DFT results

At the HSE06@PBE level, a Ga₆SbAs₅(10-10) slab (space group P31m, no. 157) (d_slab = 6.1 Å) shows an ionization energy of 5.53 eV. According to r2SCAN, the (001) surface of SrPtH4 (space group Immm) (7.0 Å film) has a calculated band gap of 2.42 eV.